Calculated properties

Calculations on Ta impurity in hafnium [P63/mmc] with RPBE on r2SCAN geometries (remark: the same calculation in r2SCAN missed its lab check on differences between solutes) yield an equilibrium activation energy of diffusion by vacancies, from its most stable site of 3.19 eV.